Computed values

At the PBEsol on HSE06 geometries level, Ta on Zr's site next to interstitial H in monoclinic ZrO2 (P21/c) (charge +1, spin 1/2, about C1 symmetry, nucleus: O with 1 Ta at 2.15 Å and 3 Zr at 2.18 to 2.28 Å, 2.15 Å from the atom with the most spin) (remark: this charge is never the stable one) shows an isotropic ¹⁷O hyperfine coupling a of -0.61 MHz, an axial ¹⁷O hyperfine coupling b (A∥ = a + 2b) of -3.03 MHz, a quadrupole coupling eQVzz/h of ¹⁷O of 1.10 MHz and a net spin on the atom (in its Voronoi cell) of 0.028 electrons.